Calculated properties

Formula	Symmetry	System	Method	Remark	Result
NiCu$_2$Si	I-4m2	-	MACE-MPA-0 (machine-learned potential)	-	bulk modulus K 171 GPa
Li2SrAg2P2	R-3m	-	rev-vdW-DF2	-	near-Fermi-level density of states (DOS, window half-width ≈ 0.2 eV) 0.097 states/eV per atom
Mg$_5$La$_2$Y	C2/m	Hf substituting for Y (HfY), on 1 of 4 sublattice sites	WC	doubtful: it includes the strain energy of another functional's geometry	energy of substitution 1.1 eV
In$_2$Al$_3$Sb$_5$	Imm2	-	rev-vdW-DF2	doubtful: it includes the strain energy of another functional's geometry	ΔH$_f$ -0.1 eV/atom
BaRh$_6$Ge$_4$	P-6m2	neutral interstitial Ge (Ge$_\text{i}$), 33-atom supercell, elemental reference states	HSE06	doubtful: it includes the strain energy of another functional's geometry	formation energy E$_f$ 2.9 eV
ZnRu$_7$Si$_8$	Cmmm	middle dopant pair	PET-OMat-S (machine-learned potential)	-	E(pair) − E(isolated defects) -0.175 eV
Hf$_6$CuAs$_2$	P-62m	-	PBEsol	-	near-Fermi-level density of states (DOS, window half-width ≈ 0.2 eV) 0.721 states/eV per atom; G$_H$ 77.17 GPa; polycrystalline Young's modulus (Hill) 196.3 GPa; elastic constant C$_{11}$ 244.4 GPa; elastic constant C$_{12}$ 90.21 GPa; elastic constant C$_{13}$ 107.1 GPa
IrO2	P42/mnm	Ti substituting for Ir, 1 in 8	LDA	-	near-Fermi-level density of states (DOS, window half-width ≈ 0.4 eV) 0.425 states/eV per atom
silver indium telluride (AgInTe$_2$)	Pna2$_1$	Pb substituting for In (PbIn), on 1 of 8 sublattice sites	HSE06	doubtful: it includes the strain energy of another functional's geometry	energy of substitution 1.2 eV
LaZnHfAs$_3$	P2$_1$/m	neutral antisite As on the Zn sublattice (AsZn), supercell of 24 atoms	HSE06	-	near-Fermi-level density of states (DOS, window half-width ≈ 0.4 eV) 0.158 states/eV per atom
Ca2Pt3PdSi4	C222	neutral Si interstitial, 30-atom cell, from the pure elements	r2SCAN	doubtful	formation energy E$_f$ 2.3 eV
ZrNb2MoN4	P3m1	(11-20) surface, 6.0 Å film	LDA	-	calculated band gap E$_g$ 0.0 eV